DFT results

Task: estimate the r²SCAN+rVV10 result for the potassium lithium ruthenium phosphide KLi2Ru2P2 (I4/mmm, #139).
Answer: density 3.63 g/cm³, energy above competing phases 109 meV/atom, cohesive energy 4.07 eV/atom and states at Fermi level 0.45 per eV per atom